{"formula": "reaction MoCp2Cl2(g) + 6 HCHO(g) → Mo(s) + 5 C2H2(g) + 6 CO(g) + 5 H2(g) + 2 HCl(g)", "xc": "r2SCAN+rVV10//rev-vdW-DF2", "remark": "this method missed its lab check, putting depositions too far uphill", "electronic contribution to the reaction energy [eV]": 15.15, "ΔG at 200 °C with each gas at 1 bar [eV]": 5.93, "ΔG at 300 °C with each gas at 1 bar [eV]": 4.33, "ΔG at 400 °C with each gas at 1 bar [eV]": 2.71}
{"formula": "reaction Ru(PhEt)(chd)(g) + 37/3 O3(g) → Ru(s) + 14 CO2(g) + 9 H2O(g)", "case": "PhEt: ethylbenzene, chd: 1,3-cyclohexadiene", "xc": "r2SCAN+rVV10//rev-vdW-DF2", "remark": "this method missed its lab check, putting depositions too far uphill", "electronic contribution to the reaction energy [eV]": -98.30, "ΔG at 200 °C with each gas at 1 bar [eV]": -104.35, "ΔG at 300 °C with each gas at 1 bar [eV]": -105.72, "ΔG at 400 °C with each gas at 1 bar [eV]": -107.07}
{"formula": "reaction WH2Cp2(g) + 4/3 (CH3)2NNH2(g) → W(s) + 2 cyclo[CH2CH2CH2CHCH](g) + 4/3 CH3NCH2(g) + 2/3 N2(g)", "xc": "RPBE//rev-vdW-DF2", "remark": "this method missed its lab check, putting depositions too far uphill", "electronic contribution to the reaction energy [eV]": -2.48, "ΔG at 200 °C with each gas at 1 bar [eV]": -3.88, "ΔG at 300 °C with each gas at 1 bar [eV]": -4.16, "ΔG at 400 °C with each gas at 1 bar [eV]": -4.45}
{"formula": "balanced reaction Pt(CH3)2(CO)2(g) + 7 H2O2(g) ⟶ Pt(s) + 10 H2O(g) + 2 CO(g) + 2 CO2(g)", "xc": "rev-vdW-DF2", "remark": "this method missed its lab check, putting depositions too far uphill", "electronic contribution to the reaction energy [eV]": -20.90, "ΔG at 200 °C with each gas at 1 bar [eV]": -24.82, "ΔG at 300 °C with each gas at 1 bar [eV]": -25.59, "ΔG at 400 °C with each gas at 1 bar [eV]": -26.34}
{"formula": "reaction 3 HfSi(s) + Si3H8(g) → 3 HfSi2(s) + 4 H2(g)", "xc": "r2SCAN+rVV10//rev-vdW-DF2", "remark": "not checked against measurements", "electronic contribution to the reaction energy [eV]": -0.73, "ΔG at 200 °C with each gas at 1 bar [eV]": -2.21, "ΔG at 300 °C with each gas at 1 bar [eV]": -2.48, "ΔG at 400 °C with each gas at 1 bar [eV]": -2.76}
{"formula": "reaction TiCpCl3(g) + 7/2 SiH3CH3(g) → TiSi2(s) + 3/2 SiCl2(g) + 17/4 C2H2(g) + 35/4 H2(g)", "xc": "r2SCAN+rVV10//rev-vdW-DF2", "remark": "this method missed its lab check, putting depositions too far uphill", "electronic contribution to the reaction energy [eV]": 16.49, "ΔG at 200 °C with each gas at 1 bar [eV]": 9.07, "ΔG at 300 °C with each gas at 1 bar [eV]": 7.79, "ΔG at 400 °C with each gas at 1 bar [eV]": 6.48}
{"formula": "balanced reaction Ni(CH2CHCH2)2(g) + 17 O3(g) ⟶ Ni(s) + 5 H2O(g) + 17 O2(g) + 6 CO2(g)", "xc": "rev-vdW-DF2", "remark": "this method missed its lab check, putting depositions too far uphill", "electronic contribution to the reaction energy [eV]": -58.96, "ΔG at 200 °C with each gas at 1 bar [eV]": -65.38, "ΔG at 300 °C with each gas at 1 bar [eV]": -66.80, "ΔG at 400 °C with each gas at 1 bar [eV]": -68.18}
{"formula": "reaction Ir(acac)3(g) + 9/2 O2(g) → Ir(s) + 15 CO(g) + 21/2 H2(g)", "case": "acac: acetylacetonate", "xc": "rev-vdW-DF2", "remark": "this method missed its lab check, putting depositions too far uphill", "electronic contribution to the reaction energy [eV]": 2.17, "ΔG at 200 °C with each gas at 1 bar [eV]": -14.59, "ΔG at 300 °C with each gas at 1 bar [eV]": -17.48, "ΔG at 400 °C with each gas at 1 bar [eV]": -20.37}
{"formula": "the reaction Mo(C6H6)2(g) + 2 SiH3CH3(g) → MoSi2(s) + 2 C6H6(g) + C2H4(g) + 4 H2(g)", "xc": "RPBE//rev-vdW-DF2", "remark": "this method missed its lab check, putting depositions too far uphill", "electronic contribution to the reaction energy [eV]": -1.45, "ΔG at 200 °C with each gas at 1 bar [eV]": -3.96, "ΔG at 300 °C with each gas at 1 bar [eV]": -4.42, "ΔG at 400 °C with each gas at 1 bar [eV]": -4.88}
{"formula": "reaction Ni(iPr-amd)2(g) + 3/4 [AlH(CH3)2]2(g) → NiAl(s) + 1/2 Al(CH3)3(g) + 2 CH3CH(CH3)NC(CH3)NC(CH3)CH3(g) + H2(g) + 3/2 CH4(g)", "case": "iPr-amd: N,N'-diisopropylacetamidinate", "xc": "r2SCAN+rVV10//rev-vdW-DF2", "remark": "this method missed its lab check, putting depositions too far uphill", "electronic contribution to the reaction energy [eV]": -0.82, "ΔG at 200 °C with each gas at 1 bar [eV]": -3.44, "ΔG at 300 °C with each gas at 1 bar [eV]": -3.93, "ΔG at 400 °C with each gas at 1 bar [eV]": -4.41}
{"formula": "the reaction 7 Al(CH3CH(CH2)CH3)3(g) + ZrBr4(g) → ZrAl3(s) + 4 Al(CH3CH(CH2)CH3)2Br(g) + 13 CH3C(CH2)CH3(g) + 13/2 H2(g)", "xc": "rev-vdW-DF2", "remark": "this method missed its lab check, putting depositions too far uphill", "electronic contribution to the reaction energy [eV]": 7.77, "ΔG at 200 °C with each gas at 1 bar [eV]": -5.07, "ΔG at 300 °C with each gas at 1 bar [eV]": -7.36, "ΔG at 400 °C with each gas at 1 bar [eV]": -9.66}
{"formula": "reaction Cu(P(CH3)3)Cp(g) + 1/2 chd(g) → Cu(s) + 1/2 C6H6(g) + CpH(g) + P(CH3)3(g)", "case": "chd: 1,3-cyclohexadiene", "xc": "optB88-vdW//rev-vdW-DF2", "remark": "this method missed its lab check, putting depositions too far uphill", "electronic contribution to the reaction energy [eV]": -0.49, "ΔG at 200 °C with each gas at 1 bar [eV]": -1.16, "ΔG at 300 °C with each gas at 1 bar [eV]": -1.29, "ΔG at 400 °C with each gas at 1 bar [eV]": -1.41}